Computed values

crystal	symmetry	theory	result
AgAu(CN)₄	P2/c, no. 13	r²SCAN	field gradient Vzz (Au) 63.8 ×10²¹ V/m²; field gradient's asymmetry (Au) 0.02; quadrupole coupling size (Au) 844 MHz; highest NQR line (Au) 422 MHz
NiIr2	Cmcm	r²SCAN	field gradient Vzz (Ir) 4.39 ×10²¹ V/m²; field gradient's asymmetry (Ir) 0.77
BaPtCuAl	R3m, no. 160	r²SCAN	field gradient Vzz (Pt) 27.7 ×10²¹ V/m²; field gradient's asymmetry (Pt) 0.00
La₂MgAl₂	P4/mbm, no. 127	r²SCAN	field gradient Vzz (La) 8.18 ×10²¹ V/m²; field gradient's asymmetry (La) 0.15; quadrupole coupling size (La) 40.7 MHz; highest NQR line (La) 8.71 MHz; field gradient Vzz (Mg) 1.49 ×10²¹ V/m²; field gradient's asymmetry (Mg) 0.00
CuOsF₇	Imma, no. 74	r²SCAN+U	field gradient Vzz (Os) -22.6 ×10²¹ V/m²; field gradient's asymmetry (Os) 0.21
Ni₂RuPt	P4/mmm, no. 123	r²SCAN	field gradient Vzz (Ru) -0.50 ×10²¹ V/m²
BaPtAg	P-6m2, no. 187	r²SCAN	field gradient Vzz (Pt) 18.3 ×10²¹ V/m²; field gradient's asymmetry (Pt) 0.00
Ba₂Pt₂Ge	C2/c, no. 15	r²SCAN	field gradient Vzz (Pt) 39.4 ×10²¹ V/m²; field gradient's asymmetry (Pt) 0.28
FrHgAs	P6₃/mmc, no. 194	r²SCAN+rVV10	field gradient Vzz (Hg) 50.3 ×10²¹ V/m²; field gradient's asymmetry (Hg) 0.00; quadrupole coupling size (Hg) 471 MHz; highest NQR line (Hg) 236 MHz
CaIrAl₂	Cmcm, no. 63	r²SCAN	field gradient Vzz (Ir) 16.1 ×10²¹ V/m²; field gradient's asymmetry (Ir) 0.16
Ti₂Ni₂IrPdAl₂	P-4m2, no. 115	r²SCAN	field gradient Vzz (Ir) -0.90 ×10²¹ V/m²; field gradient's asymmetry (Ir) 0.32
La₂RuAu₃Al₄	P-4m2, no. 115	r²SCAN	field gradient Vzz (Ru) -0.73 ×10²¹ V/m²
Pu2RuPt3Si4	P-4m2	r²SCAN	field gradient Vzz (Ru) -4.27 ×10²¹ V/m²; field gradient's asymmetry (Ru) 0.13; quadrupole coupling size (Ru) 47.5 MHz
Ba6Ag5Au	Cmmm	r²SCAN	field gradient Vzz (Au) 1.21 ×10²¹ V/m²; field gradient's asymmetry (Au) 0.66; quadrupole coupling size (Au) 16.0 MHz; highest NQR line (Au) 8.57 MHz
AuCrSnS₃	Cmcm, no. 63	r²SCAN	field gradient Vzz (Au) -41.4 ×10²¹ V/m²; field gradient's asymmetry (Au) 0.12; quadrupole coupling size (Au) 548 MHz; highest NQR line (Au) 275 MHz
HgGaPaCl₆	P-31c, no. 163	r²SCAN+rVV10	field gradient Vzz (Hg) 1.14 ×10²¹ V/m²; field gradient's asymmetry (Hg) 0.00; quadrupole coupling size (Hg) 10.7 MHz; highest NQR line (Hg) 5.35 MHz